Calculated properties

Task: estimate the r2SCAN with HSE06 band edges result for nickel replacing copper in bismuth copper oxyselenide [P4/nmm].
Answer: no. of unpaired electrons for defect charge +1 2, no. of unpaired electrons for defect charge 0 1 and no. of unpaired electrons for defect charge -1 0.00

Task: estimate the r2SCAN with HSE06 band edges result for a vacant oxygen site in double perovskite lanthanum magnesium titanate (atomic position 4e: 0.33, 0.22, 0.04) (remark: further charges may be stable).
Answer: no. of unpaired electrons for defect charge +2 0.00, no. of unpaired electrons for defect charge +1 1 and no. of unpaired electrons for defect charge 0 0.00

Task: estimate the r2SCAN with HSE06 band edges result for cobalt at an interstitial site in cubic ceria (remark: further charges may be stable).
Answer: no. of unpaired electrons for defect charge +4 1 and no. of unpaired electrons for defect charge +2 3

Q: What does r2SCAN with HSE06 band edges give for manganese replacing copper in AgCuAl2S4 [I-42m]?
A: The no. of unpaired electrons for defect charge +1 is 5 and the no. of unpaired electrons for defect charge 0 is 4.

Q: What does r2SCAN+rVV10 with HSE06 band edges give for silver replacing cadmium in cadmium sulfide [P63mc] (2b position, fractional coordinates 1/3, 2/3, 0.25) (remark: further charges may be stable)?
A: The no. of unpaired electrons for defect charge 0 is 1 and the no. of unpaired electrons for defect charge -1 is 0.00.

Task: estimate the r2SCAN+rVV10 with HSE06 band edges result for V on Mg's site in Rb2Mg5As4 [Cmcm] (site 8f at 0 0.36 0.61).
Answer: no. of unpaired electrons for defect charge +2 1, no. of unpaired electrons for defect charge +1 2, no. of unpaired electrons for defect charge 0 3 and no. of unpaired electrons for defect charge -1 4

Q: What does r2SCAN+rVV10 with HSE06 band edges give for a vacant gallium site in calcium selenogallate [I422]?
A: The no. of unpaired electrons for defect charge -2 is 1 and the no. of unpaired electrons for defect charge -3 is 0.00.

Task: estimate the r2SCAN with HSE06 band edges result for interstitial oxygen in andalusite (Al2SiO5).
Answer: no. of unpaired electrons for defect charge +2 0.00, no. of unpaired electrons for defect charge +1 1, no. of unpaired electrons for defect charge 0 0.00, no. of unpaired electrons for defect charge -1 1 and no. of unpaired electrons for defect charge -2 0.00

Task: estimate the r2SCAN with HSE06 band edges result for a vacant sulfur site in La3ONS2 [C2/m] (Wyckoff site 4i, x = 0.37, y = 0, z = 0.52) (remark: further charges may be stable).
Answer: no. of unpaired electrons for defect charge +2 0.00, no. of unpaired electrons for defect charge +1 1 and no. of unpaired electrons for defect charge 0 0.00

Task: estimate the r2SCAN with HSE06 band edges result for O vacancy in NdOCl [P4/nmm] (remark: further charges may be stable).
Answer: no. of unpaired electrons for defect charge +2 0.00, no. of unpaired electrons for defect charge +1 1 and no. of unpaired electrons for defect charge 0 0.00

Q: What does r2SCAN with HSE06 band edges give for phosphorus at an interstitial site in gallium arsenide?
A: The no. of unpaired electrons for defect charge +1 is 0.00, the no. of unpaired electrons for defect charge 0 is 1 and the no. of unpaired electrons for defect charge -1 is 0.00.

Task: estimate the r2SCAN+rVV10 with HSE06 band edges result for a vacant arsenic site in chalcopyrite cadmium tin arsenide [I-42d] (remark: further charges may be stable).
Answer: no. of unpaired electrons for defect charge 0 1